Simulation summary

a-AlOF, reaction Al(OCH3)2* + F* + CH3OH(g) → Al(OCH3)3* + HF(g) at a top Al atom (originally bonded to 4 F and 2 O), after surface restructuring, in a cell of 1.39 nm²
functional: ωB97M-V//r2SCAN+rVV10
remark: not checked against measurements; one site of one small amorphous model
ΔE of ligand uptake: 0.28 eV

SiI4(a) → SiI3(a) + I(a) on NiSi(111)-Ni/Si
functional: rev-vdW-DF2
remark: the saddle is mainly another motion than the bond's breaking
Si-I separation at the saddle point for the dissociating bond: 2.48 Å
magnitude of the imaginary frequency at the transition state in the rigid-slab approximation: 4 1/cm
q_Bader(ads) at the TS: -0.14 e
ΔZPE‡ (forward): -0.01 eV

isolated system of one neutral iodine atom and one neutral rhenium atom, lowest electronic state identified
functional: scalar-relativistic r2SCAN
energy separation of the two lowest-lying electronic configurations found at an internuclear distance of 1.1 Å: 0.86 eV
energy separation of the two lowest-lying electronic configurations found at an internuclear distance of 1.2 Å: 0.82 eV
energy separation of the two lowest-lying electronic configurations found at an internuclear distance of 1.3 Å: 0.47 eV
energy separation of the two lowest-lying electronic configurations found at an internuclear distance of 1.4 Å: 0.71 eV
energy separation of the two lowest-lying electronic configurations found at an internuclear distance of 1.5 Å: 0.12 eV
energy separation of the two lowest-lying electronic configurations found at an internuclear distance of 1.6 Å: 0.03 eV

single Ru adatom on a bilayer of Pt adopting the in-plane lattice of Ru(0001)
functional: r2SCAN+rVV10
remark: the added element's arrangement is assumed
nearest-neighbour distance to Pt at the saddle point for the most facile hop: 2.45 Å
saddle-point height over the outermost atom of the clean surface, lowest-energy hopping path: 1.91 Å
Bader charge at the transition state for the most favourable hop: 0.58 e
absolute value of the Hirshfeld-projected spin moment on the adatom, easiest-hop TS: 2.97 μB

amorphous Si3N4 film surface with NH2 and NH site densities of 4.3 and 4.3 nm⁻², respectively, reaction N-H* + Hf(NMe2)4 → N-Hf(NMe2)3* + HNMe2 (Hf(NMe2)4 = tetrakis(dimethylamido)hafnium) at a full inhibitor layer of 2,2,6,6-tetramethyl-3,5-heptanedione (enol) (bound by Hthd + NH2* → C11H19O2* + NH3; 1.7 per nm²), less one molecule per cell,, lateral cell area 1.16 nm², under 10 Pa of gas
functional: transition-state theory on HSE06-D3(BJ)//r2SCAN+rVV10
remark: not checked against measurements; its edge-sharing tetrahedra may be unusually reactive; one patch of a glass that a learned potential made; the reference layer relaxed to a lower form; the slab has a lower form; with estimated vibrations
base-10 logarithm of the per-site net rate in s⁻¹ at 150 °C, assuming no competing reactions: -8.4
base-10 logarithm of the per-site net rate in s⁻¹ at 250 °C, assuming no competing reactions: -8.3
base-10 logarithm of the per-site net rate in s⁻¹ at 350 °C, assuming no competing reactions: -8.2

amorphous ternary oxide containing indium and zinc in a mole ratio of 1 to 5, 12 non-hydroxyl O atoms (those within 4 Å of the defect) at interstitial H (charge +1; as a hydroxyl; nearest metals Zn at 2.4 Å, Zn at 2.4 Å, Zn at 2.6 Å, Zn at 2.7 Å and Zn at 2.7 Å)
functional: DFT (r2SCAN)
remark: not checked against measurements; a learned potential made the glass; without the cell's charged background, about 0.2 eV higher per unit of positive charge
average initial-state O 1s core-level binding energy shift relative to the same atoms in the defect-free structure: 0.15 eV

Ta2AlC MAX phase
functional: PBEsol + Boltzmann transport
remark: the same calculation in r2SCAN missed its lab check
electron-phonon resistivity at 373 K along [100]: 12.8 uOhm cm
ρ_c(373 K), phonon-limited: 62.9 uOhm cm
phonon-limited electrical resistivity at 373 K, averaged over directions: 17.5 uOhm cm

NiSi2 (space group Fm-3m), free-standing 1.66 nm diameter [110] nanowire, 63 atoms per repeat, as Ni21Si42, 300 K, current along the wire
functional: DFT (r2SCAN)
remark: not checked against measurements
ballistic conductance at -0.2 eV relative to the Fermi level: 15.4 G₀
ballistic conductance at -0.1 eV relative to the Fermi level: 14.7 G₀
ballistic conductance at +0.1 eV relative to the Fermi level: 14.5 G₀
ballistic conductance at +0.2 eV relative to the Fermi level: 15.2 G₀